DFT results

| Compound | Symmetry | System | Theory | Remark | Result |
|---|---|---|---|---|---|
| HfZr₄Se₅Te₅ | #156 | uniaxially strained by +3% along [11̄00] | r2SCAN+rVV10 | - | mean strain normal to the load axis -0.609 % |
| MgTi₂Ga | #119 | - | LDA | - | density of electronic states g(E) within roughly 0.2 eV on either side of the Fermi level 1.152 states/eV per atom; Fermi velocity averaged over the Fermi surface 2.078 10⁵ m/s |
| SrCaPb2Se4 | Imma | - | HSE06 | - | calculated energy band gap 2.50 eV |
| Cd2HfZrN4 | Imma | Imma order with 62% unlike pairs | PBEsol | - | cell volume per atom 12.4 Å3/atom |
| CClAs | I4mm | - | MVS | doubtful | hole conductivity effective mass (directional harmonic mean) 1.692 m_0 |
| Y₂C | #166 | - | CHGNet 0.3.0 (machine-learned potential) | - | Voigt–Reuss–Hill shear modulus 10.23 GPa; Hill-averaged Young's modulus 28.25 GPa; elastic stiffness c11 96.20 GPa; elastic stiffness c12 45.61 GPa; elastic stiffness c13 22.30 GPa; elastic stiffness c33 36.42 GPa |
| V₃B₂ | #127 | (001) plane strained biaxially by +1.6% | SCAN | - | reflectivity at 589 nm 54.06 %; refractive index at 589 nm 3.617; Im(ñ) at 589 nm 3.190; refractive index at 193 nm 1.671; Im(ñ) at 193 nm 2.583 |
| SnReSSe3 | Pm | - | optB88-vdW | - | density of electronic states g(E) within roughly 0.2 eV on either side of the Fermi level 0.592 states/eV per atom; spin polarization near EF 30.32 %; highest spin magnetic moment among all atomic sites 0.849 Bohr magnetons |
| Ge₆Se₅Te | #12 | uniaxially strained by -1.5% along [100] | r2SCAN | doubtful: the gap is so narrow that the bands may be crossed or inverted | calculated min. direct gap 0.199 eV |
| BaSr₂Sc₄O₉ | #166 | - | PBEsol | - | bulk modulus B 128 GPa |
| Ag₃InAl₂Se₆ | #82 | - | HSE06 | - | formation energy -0.70 eV per atom |
| CrMn₃Ni₂ | #38 | (001) plane strained biaxially by +2.4% | MEAM (force field) | - | strain energy 8.694 meV/atom; mean in-plane normal stress in the tension-positive convention 4.712 GPa |
| Zr₂CrAg | #123 | - | WC | - | calculated energy band gap 0.00 eV |
| CsSe₃Cl | #160 | - | AM05 | without LO-TO splitting | highest phonon wavenumber at q = 0 (without LO–TO splitting) 287 1/cm |
| ordered PbS₀.₅Te₀.₅ | #70 | atomic ordering with I41/amd symmetry | r2SCANh | - | calculated energy band gap 0.96 eV |
| ScCuGa₂ | #63 | - | r2SCAN | - | formation energy -0.53 eV per atom |
| PbMg2ZnSe4 | Pm | - | PBEsol | - | formation energy -0.81 eV per atom |
| La2FeGaC | P4/mmm | - | r2SCAN | - | formation energy -0.29 eV per atom |
| PuRh2Si2 | I4/mmm | +3% biaxial strain in the (100) plane | PBEsol | not the ground state | cell volume per atom 16.5 Å3/atom |
| Ga₇Sb₃As₄ | #160 | - | MACE-MPA-0 (machine-learned potential) | - | elastic stiffness c44 23.25 GPa; ν (Hill average) 0.285; empirically estimated Vickers hardness 3.900 GPa; longitudinal acoustic velocity (polycrystalline average) 4.065 km s⁻¹; S-wave velocity of the polycrystalline material 2.228 km s⁻¹; elastic-constant Debye temperature TD 248.7 K |
| Fe6GaCd | P4/mmm | - | r2SCAN | - | cell volume per atom 12.9 Å3/atom |
| CsPbF3 | R3c | - | LAK | - | formation energy -2.87 eV per atom |
| Sc₃RhCu₂Al₃ | #189 | - | TPSS | - | density of electronic states g(E) within roughly 0.2 eV on either side of the Fermi level 0.830 states/eV per atom |
| Ba₅Mn₅O₁₃ | #83 | cell parameters taken from Sr₅Mn₅O₁₃ | HSE06 | - | highest spin magnetic moment among all atomic sites 3.343 Bohr magnetons |